According to r²SCAN ΔSCF, an O atom (neighbours Zn at 1.87 Å (which has 4 O), Ga at 1.88 Å (5 O), Zn at 1.95 Å (4 O)) in non-crystalline Ga-Zn oxide of metal composition Ga:Zn = 2:1 (defect-free, melt-quenched sample 8) (remark: not checked against measurements; a learned potential made the glass) has a core-level O 1s binding-energy shift (relative to its element's mean in the defect-free film) of -0.75 eV.
According to RPBE on r²SCAN geometries, vacancy-mediated Bi diffusion in NiSi2 (Fm-3m, No. 225) (Si-substitutional, in a pair with V_Si, rich limits at Δμi = 0 or zero vacancy formation energy, whichever is reached first, without other compounds) (remark: the same calculation in r2SCAN missed its lab check; an upper bound; diffusion in real samples may be far faster) has an activation energy of diffusion with equilibrium vacancies (Ni-rich) of 0.69 eV and an activation energy of diffusion with equilibrium vacancies (Si-rich) of 1.16 eV.
At the HISS + transition-state theory with a kT/h prefactor level, a Si dangling bond (backed by three Si, a centre of the Pb family) near the interface of SiO2/Si(001) (model 2) (1.2 Å into the Si from interface 2, total charge 0, reaction: Si-H + NH3 → Si-NH2 + H2) (remark: one path at one site in one model; the bonds that change differ from those named; the products have a lower arrangement; not checked against measurements) shows a log10 of the zero-point-corrected reverse rate per second (at 125 °C) of 3.6 and a log10 of the zero-point-corrected reverse rate per second (at 400 °C) of 7.7.
According to PBEsol (partly with r²SCAN force constants) + T-matrix and Boltzmann transport, interstitial Cu in rutile SnO2 (P42/mnm) (charge +2, 1 unpaired electron, no free-carrier scattering, 1e20 defects/cm³) (remark: the same calculation in r2SCAN missed its lab check on dopants that give free carriers; the defect's scattering is probably a little low; leaves out scattering by the defect's spin or reorientation) has a mean phonon-defect scattering rate from the force-constant change alone (1.5 THz) of 6.4 ns⁻¹, a mean phonon-defect scattering rate from the force-constant change alone (2 THz) of 28 ns⁻¹, a mean phonon-defect scattering rate from the force-constant change alone (3 THz) of 96 ns⁻¹, a mean phonon-defect scattering rate from the force-constant change alone (4 THz) of 75 ns⁻¹, a mean phonon-defect scattering rate from the force-constant change alone (6 THz) of 110 ns⁻¹ and a mean phonon-defect scattering rate from the force-constant change alone (8 THz) of 120 ns⁻¹.
At the DFT-r2SCAN level, a Ga atom (bonded to 4 O; 2.90 Å from the defect) at an O vacancy (charge 0; the missing O was bonded to 3 Ga; nearest metals Ga at 1.5 Å, Ga at 1.5 Å, Ga at 2.4 Å, Ga at 2.9 Å and Ga at 3.3 Å) in non-crystalline Ga-Zn oxide of metal composition Ga:Zn = 5:1 (remark: not checked against measurements; a learned potential made the glass; with the core hole its sign may differ) shows an initial-state Ga 1s binding-energy shift (relative to its element's mean in the defect-free film) of -0.16 eV and an initial-state Ga 1s binding-energy shift (relative to the same atom without the defect) of -0.10 eV.
At the HSE06 on r²SCAN+rVV10 geometries level, Gd-doped wurtzite GaN with Gd on 33.3% of cation sites ((0001) film under -2% biaxial strain, one quasirandom Ga32Gd16N48 supercell, lowest of the unconstrained polarization-reversal paths found, 48 f.u. reversed) (remark: 4f levels left out) shows a calculated band gap (at the transition state) of 3.0 eV.
According to ωB97M-V/C-PCM//B3LYP-D4, aqueous acid attack by H3O⁺ on cluster-modeled Ta2O5 (TaO(OH)2-OTaO(OH)2) with hydrolytic Ta-O bond rupture (1 M etchant, +2 explicit H2O, hydrolytic cleavage) (remark: this method missed its lab check; no saddle was found, so a constrained structure stands in for it; includes the metal's uptake of water; the metal may hold too few waters; forms with a further bridge, which can be much lower, were left out) has a Gibbs energy of the transition state relative to the separated reactants (Ta-O breaks, 25 °C) of -47.9 kJ/mol.
According to DFT-r2SCAN, P diffusing interstitially in WC (P-6m2, No. 187) (in its equilibrium configuration P kicks out a host C atom and occupies its site) (remark: not checked against measurements; the small cell strains the interstitial, raising its energy; the small cell strains the saddle, raising its energy; one hop wasn't confirmed by a DFT saddle, so a barrier may be higher) has a migration barrier for diffusion in three dimensions (without zero-point energy) of 4.44 eV and a migration barrier for diffusion in three dimensions (with zero-point energy) of 4.44 eV.
At the DFT-r2SCAN level, V (Im-3m, No. 229) (under [111] uniaxial tensile stress) shows a volume change (at 22.5% tensile strain) of 6.2 % and a volume change (at 25% tensile strain) of 7.5 %.
According to PBEsol on r²SCAN geometries, a Ga interstitial (Ga_i) in TiN (Fm-3m, No. 225) (remark: not checked against measurements) has a solution energy (against bulk Ga) of 10.36 eV.
At the DFT-r2SCAN level, Cr incorporated on the Si sublattice (Cr_Si) in Mo3Si (Pm-3n, No. 223) shows a Bader charge of Cr of 0.37 e, a magnetic moment of Cr of 2.47 μB, a relaxation volume of 2.5 Å³ and a shortest Cr-Mo distance of 2.74 Å.
At the HISS level, Sb incorporated on the N sublattice (Sb_N) in 2H-AlN (μ_tot(q = 0) = 0 μB, μ_tot(q = -1) = 1 μB) (remark: such values missed their lab check) shows a relaxation energy (charge 0, from the geometry of charge -1) of 1.43 eV, a Huang Rhys factor (charge 0, from the geometry of charge -1) of 30, an effective phonon energy (charge 0, along the 0/-1 configuration coordinate) of 44 meV, an effective phonon energy (charge -1, along the 0/-1 configuration coordinate) of 46 meV and an emission width at 0 K (hole capture at charge -1) of 0.65 eV.
According to TASK, an O vacancy near the interface of SiO2 on Si3N4 (model 2) (4.2 Å into the amorphous SiO2 from interface 1, at a site bonded to 2 Si) (remark: one site in one model; the same calculation in HSE06 missed its lab check) has an effective correlation energy U (charge +1) of -3.57 eV.
At the DFT-PBEsol level, Mg-doped m-Hf0.75Zr0.25O2 (P21/c), 6.25 cat% Mg, with 3.12% compensating O vacancies (cell and ions relaxed to zero stress, single Hf23Zr7Mg2O62 SQS cell) (remark: not checked against measurements) shows a mean optical permittivity of 4.88.
According to DFT-r2SCAN, a Zn atom (bonded to 4 O; 2.53 Å from the defect) at interstitial H (charge +1; as a hydroxyl; nearest metals Ga at 2.4 Å, Zn at 2.4 Å, Zn at 2.5 Å, Zn at 2.9 Å and Zn at 3.0 Å) in non-crystalline Ga-Zn oxide of metal composition Ga:Zn = 1:2 (remark: not checked against measurements; a learned potential made the glass; includes a lasting rearrangement of the glass; without the cell's charged background, about 0.2 eV higher per unit of positive charge; with the core hole its sign may differ) has an initial-state Zn 1s binding-energy shift (relative to its element's mean in the defect-free film) of -0.28 eV and an initial-state Zn 1s binding-energy shift (relative to the same atom without the defect) of 0.28 eV.
At the ωB97M-V//ωB97X-D3(BJ) level, the gas-phase dissociation SbMe2(NHtBu)⁻ → SbMe(NHtBu)⁻ + CH3 (remark: not checked against measurements; the ion is at best metastable) shows a dissociation energy at 0 K of 0.83 eV.
At the r²SCAN ΔSCF on r²SCAN+rVV10 geometries level, a Cl atom (bonded to Si of the surface) of reacted SOCl2 (split into ClOS (on Si) and Cl (on Si)) on H-terminated Si(111) (one H per top-layer Si atom) (surface concentration Γ = 0.87 nm⁻²) (remark: its lab check passed, but had no case like this; other products may be lower) shows a core-level Cl 2p3/2 binding energy (from the vacuum level of the adsorbate-free surface, calibrated to one measured line) of 204.03 eV.
At the r²SCAN molecular dynamics level, a primary knock-on oxygen atom in MgO (Fm-3m, No. 225) (struck atom bonded to 6 Mg, 184 atoms per cell, 0 K, momentum transfer along [0.63 1 -0.58], 40° off the direction to a bonded atom, Mg lying 3.5 Å downrange at a lateral offset of 0.9 Å) (remark: not checked against measurements) shows an energy stored in the relaxed damage (after a recoil of 81 eV) of 10.10 eV and an energy stored in the relaxed damage (after a recoil of 88.7 eV) of 10.12 eV.
According to harmonic transition-state theory on optB88-vdW//rev-vdW-DF2, conversion of the ring substituent C(CH2)(CH3) to C(CH)(CH3) in adsorbed cyclo[C(C(CH2)(CH3))CHCHC(CH3)(O)CHCH], with release of H* onto Ru(10-11) (remark: the same calculation in rev-vdW-DF2 missed its lab check on barriers) has a log10 of the backward rate constant in s⁻¹ (300 °C, per site at unit coverages) of 6.1.
According to LDA on r²SCAN+rVV10 geometries, a substrate-free Hf0.5Zr0.5O2 film 6 cation layers thick, cut parallel to the (101) plane of the tetragonal P42/nmc crystal (indexed on a 3.6 × 3.6 × 5.2 Å cell, Hf and Zr in alternate planes, with 2 H2O taken up on each face, doped with 2 La for Hf and 1 O vacancy per 45 Å² cell, dopants in the middle layers) (remark: not checked against measurements; the doped film is only metastable; sensitive to the arrangement of H; its sign can depend on which middle layer the dopants took) has a change on doping in the vacuum-level step (face with the higher vacuum level before doping minus face with the lower vacuum level before doping) of -0.03 eV.
According to DFT-HSE06, a Fe interstitial (Fe_i) in α-Al2O3 (R-3c, No. 167) (μ_tot(q = +3) = 1 μB, μ_tot(q = +2) = 0 μB) (remark: the spin is unsure; such energies were too low in their lab check) has a vertical emission energy if radiative (electron capture at charge +3) of 5.00 eV, a vertical photoionization energy (electron release from charge +2) of 7.31 eV, a vertical emission energy if radiative (hole capture at charge +2) of 0.80 eV and a vertical photoionization energy (hole release from charge +3) of 3.11 eV.
According to HISS, a single H trapped at an O vacancy in amorphous In–Si–O with an In:Si cation ratio of 5:1 (at EF = E_CBM, against ½O2 and ½H2) (remark: a learned potential made the glass; not checked against measurements) has a standard deviation over sites of the formation energy (charge +1) of 0.47 eV.
At the HSE06 on r²SCAN geometries level, a Zn atom (bonded to 3 O; to 4 O without the defect; 2.76 Å from the defect) at an O vacancy holding two H (charge 0; as two H on metals; the missing O was bonded to 2 In, 1 Ga and 1 Zn; nearest metals In at 2.0 Å, In at 2.2 Å, Ga at 2.3 Å, Zn at 2.8 Å and Ga at 3.3 Å) in In-Ga-Zn oxide (amorphous, 3:1:2 metal atomic ratio) (remark: such values missed their lab check; a learned potential made the glass; includes a lasting rearrangement of the glass) shows a quadrupole coupling C_Q of ⁶⁷Zn of 49.0 MHz.
At the transition-state theory on rev-vdW-DF2//r²SCAN+rVV10 level, the reaction Ge-H* + ZrCl4 → Ge-ZrCl3* + HCl (ligand exchange on a hydrogen-ended surface) on Ge(100)-(2×1), with one H on each dimer atom (1.28 nm² cell) (remark: not checked against measurements; the products lie above the transition state) shows a log10 of the rate constant of crossing the barrier in s⁻¹ (from the adsorbed state, 300 °C) of 1.7 and a log10 of the rate constant of crossing the barrier in s⁻¹ (from the adsorbed state, 400 °C) of 3.4.
According to DFT-r2SCAN, a Ga atom (neighbours O at 1.89, 1.92, 2.09 and 2.09 Å; nearest metal Ga at 3.05 Å; 1.76 Å from the defect) with the most spin in its sphere at an O vacancy with one H 2.5 Å away (charge 0; as H on metal; the missing O was bonded to 3 Ga; the metals nearest to the vacant site are Ga at 1.8 Å, Ga at 1.8 Å, Ga at 2.5 Å, Ga at 3.1 Å and Ga at 3.4 Å) in a-Ga2O3 (remark: not checked against measurements; a learned potential made the glass; this method's Ga and In couplings were 30 to 70% too small in two measured radicals; the isotropic part lacks core polarization; this form is never the stable one in HSE06) has an isotropic ⁶⁹Ga hyperfine coupling of 2699 MHz, a principal ⁶⁹Ga hyperfine value (smallest in size) of 2638 MHz, a principal ⁶⁹Ga hyperfine value (middle in size) of 2641 MHz and a principal ⁶⁹Ga hyperfine value (largest in size) of 2818 MHz.
According to HSE06+D3(BJ)//r²SCAN+rVV10, monolayer WS2 with an adsorbed Fe_2 cluster (prior to any reaction with the substrate) (remark: the same calculation in r2SCAN+rVV10 missed its lab check; rests on an intact structure that is metastable against reacting with the surface) has an energy of the heaped or upright form less the flat-lying form of -0.21 eV.
According to DFT-r2SCAN, Ti at the Σ11 (332)[1-10] symmetric tilt grain boundary in fcc Al (substituting for Al 1.7 Å from the boundary plane, one solute atom per 1.12 nm²) (remark: this method missed its lab check; may depend on the cell's size) has a segregation energy from a substitutional site in bulk Al (negative if bound) of -0.11 eV.
According to G0W0@ωB97X-D3(BJ)//ωB97X-D3(BJ), gaseous Ru(PhEt)(cod) (name: (1,5-cyclooctadiene)(ethylbenzene)ruthenium) (remark: not checked against measurements) has a binding energy of occupied level 25 (counted from the highest, with levels of like energy grouped) of 19.2 eV, a binding energy of occupied level 26 (counted from the highest, with levels of like energy grouped) of 20.0 eV, a binding energy of occupied level 27 (counted from the highest, with levels of like energy grouped) of 20.8 eV, a binding energy of occupied level 28 (counted from the highest, with levels of like energy grouped) of 21.2 eV, a binding energy of occupied level 29 (counted from the highest, with levels of like energy grouped) of 23.4 eV and a binding energy of occupied level 30 (counted from the highest, with levels of like energy grouped) of 23.9 eV.
According to DFT-HSE06, Ca incorporated on the Mg sublattice (Ca_Mg) in Mg3CdTe4 (P-43m, No. 215) (atomically ordered alloy) has an only stable charge of 0.00 e.
At the HSE06 ΔSCF on r²SCAN+rVV10 geometries level, an N atom (in C9H17N2Zr; bonded to 2 C and Zr) of the adsorbed product of the step O-H* + ZrCp(NMe2)3 → O-Zr(C5H5)(NMe2)2* + HNMe2 on hydroxylated cubic bixbyite In2O3(111) (3.4 bridging OH/nm²) (surface concentration Γ = 0.56 nm⁻²) (remark: its lab check passed, but had no case like this; the product may have lower forms) shows a core-level N 1s binding energy (from the vacuum level of the adsorbate-free surface, calibrated to one measured line) of 402.60 eV.
At the binary-encounter-Bethe (BEB) theory on G0W0 levels//ωB97X-D3(BJ) level, gaseous MoCpCl (name: chloro(cyclopentadienyl)molybdenum) (remark: not checked against measurements) shows a total electron-impact ionization cross section at 50 eV of 21.3 Å², a total electron-impact ionization cross section at 70 eV of 22.0 Å², a total electron-impact ionization cross section at 100 eV of 21.1 Å², a total electron-impact ionization cross section at 200 eV of 16.4 Å², a total electron-impact ionization cross section at 500 eV of 9.52 Å² and a total electron-impact ionization cross section at 1000 eV of 5.74 Å².
According to r²SCAN-D4//PBE0-D3(BJ), the gas-phase reaction Ta(NtBu)(NMe2)3 + NH3 → Ta(NtBu)(NH2)(NMe2)2 + HNMe2 (remark: not checked against measurements) has a reaction enthalpy at 298 K of 9.9 kJ/mol.